DFT results

Heusler LiPd2Ge in Fm-3m, (110) surface | r²SCAN | work function φ 4.15 eV
Cr3Si-type Mo3Os, (310) surface | r2SCAN+rVV10 | work function φ 4.52 eV
potassium manganese oxide K2MnO4 in Pnma, (010) surface | r²SCAN | work function φ 4.70 eV
indium telluride In3Te4 in R-3m, (0001) surface | r2SCAN+rVV10 | work function φ 5.06 eV
intermetallic Hf3Pd3Al2 in Cmcm, (001) surface | r²SCAN | work function φ 4.19 eV
intermetallic SrZn in Pnma, (101) surface | r²SCAN | work function φ 2.37 eV
Mo5Cr4 in I4/mmm, (210) surface, no spin | DFT-LDA | work function φ 4.45 eV
zirconium indium nitride Zr3InN in Cmcm, (011) surface | r²SCAN | work function φ 3.63 eV
titanium molybdenum telluride Ti4MoTe4 in I4/m, (130) surface | GGA-PBEsol | work function φ 3.67 eV
thorium ruthenium boride ThRu2B2 in Fddd, (101) surface | GGA-PBEsol | work function φ 4.07 eV
Ti8O9 in C2/m, (10-1) surface | r²SCAN | work function φ 2.09 eV
intermetallic MnCuGa in P6_3/mmc, (0001) surface | r²SCAN | work function φ 3.74 eV
intermetallic TiRh3Zn2 in Cmmm, (132) surface | r2SCAN+rVV10 | work function φ 4.64 eV
intermetallic Li3AgZn in P2_1/m, (301) surface | r²SCAN | work function φ 3.19 eV
intermetallic Ca7Au3 in Pbca, (001) surface | r²SCAN | work function φ 2.83 eV
titanium copper nitride Ti2CuN in P6_3/mmc, (10-12) surface | r²SCAN | work function φ 3.47 eV
intermetallic NbRu2Be in Fm-3m, (210) surface | r²SCAN | work function φ 4.03 eV
hafnium molybdenum silicide Hf2MoSi2 in P4/mbm, (310) surface | r²SCAN | work function φ 4.33 eV
Sc3SbSe2 in C2/c, (10-1) surface | GGA-PBEsol | work function φ 3.56 eV
intermetallic Fe3GaAl2 in Pmmm, (103) surface | r²SCAN | work function φ 4.45 eV
ThAuAl2 in Cmcm, (100) surface | r²SCAN | work function φ 3.85 eV
intermetallic SrPdCd2 in Cmcm, (170) surface | r²SCAN | work function φ 2.99 eV
CrB-type HfAl, (011) surface | r²SCAN | work function φ 3.90 eV
tantalum niobium antimonide TaNb4Sb4 in I4/m, (110) surface | r²SCAN | work function φ 4.14 eV
barium cobalt phosphide BaCo2P2 in I4/mmm, (105) surface | r²SCAN | work function φ 2.65 eV
ScNbN2 in P63/mmc, (10-13) surface | r²SCAN | work function φ 2.93 eV
lautite (CuAsS) in Pnma, (301) surface | r²SCAN | work function φ 5.07 eV
EuMoO4 in I41/a, (114) surface | r2SCAN+U | work function φ 4.04 eV
BaRuGa3 in Pm-3m, (210) surface | GGA-PBEsol | work function φ 3.37 eV
Rh5Pt2 in C2/m, (31-1) surface | r²SCAN | work function φ 5.31 eV
intermetallic Zr4CoCu in I422, (112) surface | r²SCAN | work function φ 3.62 eV
alpha-Y, (20-21) surface | r²SCAN | work function φ 3.12 eV; vs observed: Y (hcp, P63/mmc): work function 3.1 eV (polycrystal)